Calculated properties

With HSE, we obtain for C on O's site next to a vacancy of O in α-quartz SiO2 in P3221 (net spin 1 μB at charge -1 and 0 μB at charge -2) a transition level above valence band (-1/-2) of 6.26 eV and a transition level below conduction band (-1/-2) of 1.56 eV.